Formula	Symmetry	Case	Method	Remark	Result
gaseous Ga(MeCp)	-	name: (methylcyclopentadienyl)gallium	ωB97M-V without VV10//ωB97X-D3(BJ)	not checked against measurements	mean electronic polarisability at zero frequency 14.9 Å^3
the gas-phase reaction MoO2Br2 + Si(OH)(NH2)3 → MoO(OSi(NH2)3)(OH)Br2	-	second reactant: a molecular model of a silanol on nitride; surface modeled: silicon nitride	ωB97M-V//ωB97X-D3(BJ)	not checked against measurements; the new group bends back onto the metal, which a surface may not allow	heat of reaction ΔH at 298 K -52.6 kJ mol⁻¹; Gibbs free energy change for the reaction at 100 °C and 1 bar 21.6 kJ mol⁻¹; Gibbs free energy change for the reaction at 200 °C and 1 bar 42.1 kJ mol⁻¹; Gibbs free energy change for the reaction at 300 °C and 1 bar 62.6 kJ mol⁻¹; Gibbs free energy change for the reaction at 400 °C and 1 bar 82.9 kJ mol⁻¹
wurtzite AlN	P63mc	complex formed by a H interstitial defect and a vacant N site, lowest-energy structure taken separately for each charge	r2SCAN meta-GGA	not checked against measurements	relaxation volume of the defect with charge -2, electron chemical potential at the VBM 4.4 Å^3; relaxation volume of the defect with charge -2, electron chemical potential at the CBM -9.1 Å^3; ∂E^f/∂ε_biax, (001) plane, tensile ε > 0, q = -2, EF = VBM -203 meV/%; dE_f/dε for uniaxial stress ∥ [100] (ε > 0 in tension, q = -2, EF = E_VBM, min. over orientations) -99 meV/%; formation energy change per unit tensile strain under [100] uniaxial stress, highest value over orientations, q = -2, EF at the valence band maximum -59 meV/%
non-crystalline In–Ga–Zn oxide with [In]:[Ga]:[Zn] = 1:3:2	-	O atom (bonded to 1 Ga and 2 Zn at 1.85 to 1.94 Å), defect-free quenched configuration #3	LAK on r²SCAN geometries	such values missed their lab check; a learned potential made the glass	nuclear quadrupole coupling constant C_Q of ¹⁷O 4.78 MHz
short-circuited TiB2/wz-Al0.67Sc0.33N/TiB2 heterostructure (Ti-terminated electrodes, all layers (0001)-oriented)	-	8 cation planes thick, ordered alloy with zigzag chains of the rarer cation, AlB2-type TiB2 strained to fit the film, abrupt single-domain model, planes counted from the interface that the polarization points away from	r²SCAN+rVV10	not checked against measurements; the electrode is strained by up to 6.8%	average cation charge from Bader analysis in cation layer 7 2.22 e; average cation charge from Bader analysis in cation layer 8 1.68 e
free-standing (0001) film of 4 cation layers cut from layered hexagonal (P63/mmc) GaN	-	bare slab, Miller indices for a 3.3 × 3.3 × 4.7 Å cell	r²SCAN+rVV10	not checked against measurements	average bond length in cation layer 1 from the surface with the higher vacuum level 1.934 Å; average bond length in cation layer 2 from the surface with the higher vacuum level 1.942 Å; average bond length in cation layer 3 from the surface with the higher vacuum level 1.942 Å; average bond length in cation layer 4 from the surface with the higher vacuum level 1.933 Å
dried amorphous SiO2 surface with strained, exposed Si and a free OH density of 1.4 nm⁻²	-	C atom (in C2H6Ga; bonded to 3 H and Ga; one of 2 alike) of reacted GaMe3 (split into C2H6Ga (on O) and CH3 (on Si)), at a coverage of 0.69/nm²	HSE06 ΔSCF on r²SCAN+rVV10 geometries	not checked against measurements; one small patch, and a learned potential made the glass; the surface is metastable, as it has a lower form; other products may be lower	C 1s core-level shift (CLS) referenced to C with 3 H and one Ga as bonded neighbors in the free TMGa molecule 0.18 eV
Si–N bond cleavage by F⁻ in the silicon nitride cluster model Si(NH2)3-NHSi(NH2)3 in aqueous solution	-	associative attack at 1 molar etchant, with 3 more water molecules included explicitly	PBE0-D3(BJ)/SMD//B3LYP-D4	this method missed its lab check; ωB97M-V's Si-N barriers are far below those from measured etch rates	ΔG‡ at 25 °C (maximum rise in G from the reactants or any prior minimum) 71.7 kJ mol⁻¹; per-bond log10 TST rate (rate in s⁻¹) for 1 M etchant at T = 25 °C 0.2
amorphous InGaZnO4 generated with a cooling rate of 3 K/ps	-	Ga atom (bonded to 5 O; 2.23 Å from the defect) at an O vacancy holding one H (charge -1; as H on metal; the missing O was bonded to 1 In, 1 Ga and 2 Zn; nearest metals Zn at 1.6 Å, Zn at 1.9 Å, Ga at 2.2 Å, In at 2.6 Å and Ga at 3.0 Å)	LAK on r²SCAN geometries	such values missed their lab check; a learned potential made the glass; metals trap two of the electrons, and in HSE06 such forms are almost never as stable as charge +1	⁷¹Ga QCC (C_Q) 21.3 MHz
pristine Pt(111)	-	Ru atom (in C8H10O2Ru; bonded to 6 C, and to Pt of the surface) of the adsorbed product of the step Ru(dmbd)(CO)3 → Ru(dmbd)(CO)2* + CO* (dmbd = 2,3-dimethylbutadiene), at a coverage of 0.94/nm²	PBEsol ΔSCF on r²SCAN+rVV10 geometries	its lab check passed, but had no case like this; the program warned about the relaxation's electronic state; its calibration, in a metal, may not carry over; the product may have lower forms; less sure for a transition metal in a compound	Ru 3d5/2 core-electron binding energy (CEBE) from EF on a scale anchored to one measured line 280.15 eV
gaseous BiMe2(hmds)	-	hmds: bis(trimethylsilyl)amido	PBE0-D3(BJ)	-	molecular dipole moment 1.40 D; energy of the highest-lying occupied molecular orbital -6.29 eV; calculated ε_LUMO − ε_HOMO 5.72 eV; ZPE 789.4 kJ mol⁻¹; S⦵(298 K) 645 J/(mol K); strongest IR band position (harmonic) 980 cm⁻¹
1.85 at.% B-substituted Si (Fd-3m, impurity density 9.2×10²⁰ cm⁻³)	-	neutral dopants in a periodic supercell, undoped r2SCAN lattice parameters, without SOC	HSE06 on r²SCAN geometries	not checked against measurements	Fermi level position below the valence band maximum 0.294 eV; height of the conduction-band minimum (CBM) above the Fermi energy 1.391 eV
otherwise clean Ge0.875Sn0.125(001)(2×1) of an unrelaxed epilayer lattice-locked to germanium, −1.9% biaxial strain	-	reaction H* + H* → H2(g) (recombinative desorption) at neighbouring atoms of two dimers in one row (Ge-H and Ge-H), 2.56 nm² surface cell	transition-state theory on RPBE//r²SCAN+rVV10	r2SCAN+rVV10 missed its lab check on barriers; a state with two lone dangling bonds may have a lower, spin-polarized form; one random arrangement of the alloy	log10 of the rate constant in s⁻¹ at 300 °C 3.7; log10 of the rate constant in s⁻¹ at 400 °C 5.1; log10 of the rate constant in s⁻¹ at 500 °C 6.1
diamond cubic Si	-	As–vacancy pair (E center), lowest-energy structure taken separately for each charge	HSE06 hybrid DFT	-	Ω_rel at q = 0 -15.2 Å^3; min. slope of formation energy vs. (001) biaxial tensile strain across orientational variants of the defect, charge 0 60 meV/%; (dE_f/dε_∥)_max over orientations, (001) biaxial strain, tension positive, q = 0 230 meV/%; rate of change of the formation energy with uniaxial-stress tensile strain along [110], q = 0, lowest value over orientations -2 meV/%; strain sensitivity of the defect formation energy under [110] uniaxial tensile stress, signed maximum over orientations (q = 0) 217 meV/%
YGa2	P6/mmm	r2SCAN structure	PBEsol + Boltzmann transport with a constant mean free path	the same calculation in r2SCAN missed its lab check; the lattice has imaginary phonons at 295 K in one or more functionals	effective carrier density derived from the magnitude of the averaged Hall coefficient at 295 K 5.12 ×10²² cm⁻³; Hall mobility per nm of mean free path at 295 K 0.826 cm2/V·s
electron-attachment-induced cleavage of vapor-phase CrO2Cl(NH2) into neutral CrO2(NH2) and the atomic chlorine anion	-	-	CCSD(T)//ωB97X-D3(BJ)	not checked against measurements; some of this molecule's thresholds have a large triples correction; spin-contaminated	thermodynamic threshold energy at 0 K -0.12 eV
WCl5 adsorbed on fluorinated monoclinic HfO2(001), with 7.6 bridging F per nm²	-	coverage 0.95 per nm², intact	rev-vdW-DF2//r²SCAN+rVV10	not checked against measurements; one of several forms of this termination; the surface is metastable, as it has a lower form	adsorption energy, defined as E(adsorbate/surface) − E(surface) − E(free adsorbate) -1.37 eV
TiN	Fm-3m	suspended (100)-oriented film, 0.64 nm in thickness,, 3 atomic planes, ordered array of 5.6 O adatoms per nm² on the upper surface	r2SCAN meta-GGA	partly reconstructed from the ideal cut	DOS at EF per conductor atom 0.365 states/(eV atom)
B3 (zinc blende) GaN containing 18.8 at.% substitutional Zn (cation-site basis) and 6.25% compensating V_N (N-site basis)	-	stress-free, Ga39Zn9N45 SQS supercell, one configuration	HSE06 on r²SCAN+rVV10 geometries	this method missed its lab check	calculated bandgap (counting any defect levels) 1.7 eV
gaseous WCl2	-	name: tungsten dichloride	binary-encounter-Bethe (BEB) theory on Hartree-Fock orbitals with an ωB97M-V threshold	not checked against measurements; Hartree-Fock's electronic state may differ from DFT's; a ground state's spin is unsure	Maxwellian electron-impact ionization rate coefficient at Te = 2 eV 3.5e-16 m³/s; Maxwellian electron-impact ionization rate coefficient at Te = 3 eV 2.7e-15 m³/s; Maxwellian electron-impact ionization rate coefficient at Te = 5 eV 1.7e-14 m³/s; Maxwellian electron-impact ionization rate coefficient at Te = 10 eV 8.5e-14 m³/s
the reaction NH2NH* → NH2* + NH* on Mo(321)	-	-	rev-vdW-DF2	-	stretched N–N distance of the dissociating bond in the transition state 1.89 Å; magnitude of the imaginary frequency at the transition state in the rigid-slab approximation 544 cm⁻¹; net Bader charge of the adsorbate at the transition state -0.81 e; E_ZPE(TS) − E_ZPE(IS) -0.12 eV
TaSi2	P6222	Co migration by the vacancy mechanism, on Ta's site, paired with a vacancy of Ta	RPBE on r²SCAN geometries	not checked against measurements	impurity–vacancy binding energy (positive if attractive) 0.15 eV
amorphous In-Ga-Zn oxide (In:Ga:Zn = 1:2:1)	-	O atom (neighbours Ga at 1.89 Å (which has 4 O), Ga at 1.91 Å (5 O), Zn at 2.14 Å (4 O), In at 2.29 Å (6 O)), defect-free, quenched sample 3	r²SCAN ΔSCF	not checked against measurements; a learned potential made the glass	oxygen 1s core-level binding energy minus its mean value in the film without defects 0.62 eV
Pb2BiAuTe2S3	Pmmn	r2SCAN structure, axes a < c < b	r2SCAN meta-GGA	without dispersion, so weakly bound layers or chains may lie too far apart	mean Fermi velocity vF 8.81 ×10⁵ m/s